Q: What does PBEsol give for tetragonal WPdNi₆ (P4/mmm)?
A: The ΔHf is -0.1 eV atom⁻¹.

Q: What does MS0 give for tetragonal CdPd₅AlGa (I4mm)?
A: The ΔHf is -0.7 eV atom⁻¹.

Task: estimate the optB86b-vdW result for rhombohedral Hf₃VC₃N (R3m) (remark: doubtful: it includes the strain energy of another functional's geometry).
Answer: ΔHf -1.2 eV atom⁻¹

Q: What does LDA give for MoRu2Co (Pmm2) (remark: doubtful: it includes the strain energy of another functional's geometry)?
A: The ΔHf is 0.0 eV atom⁻¹.

Task: estimate the BEEF-vdW result for TiTa2Se4 (C2/m) (remark: doubtful: it includes the strain energy of another functional's geometry).
Answer: ΔHf -0.8 eV atom⁻¹

Task: estimate the MS1 result for orthorhombic Cd₂GeSe₄ (Aem2) (remark: doubtful: it includes the strain energy of another functional's geometry).
Answer: ΔHf -0.4 eV atom⁻¹

Q: What does PBEsol give for orthorhombic Rh₅CuAl₆ (Cmmm)?
A: The ΔHf is -0.9 eV atom⁻¹.

Q: What does N12 give for orthorhombic NbB₄ (Immm)?
A: The ΔHf is -0.2 eV atom⁻¹.

Q: What does LDA give for cubic Cs₂KVCl₆ (Fm-3m) (remark: doubtful: it includes the strain energy of another functional's geometry)?
A: The ΔHf is -1.9 eV atom⁻¹.

Q: What does PBEsol give for orthorhombic TiNi₅Cu₁₀ (Cmmm)?
A: The ΔHf is 0.0 eV atom⁻¹.

Task: estimate the PET-OMat-S (machine-learned potential) result for monoclinic Pd₄AuCuSn₄ (Pm).
Answer: ΔHf -0.4 eV atom⁻¹

Q: What does BEEF-vdW give for rhombohedral NbW₄S₉Te (R3m) (remark: doubtful: it includes the strain energy of another functional's geometry)?
A: The ΔHf is -0.8 eV atom⁻¹.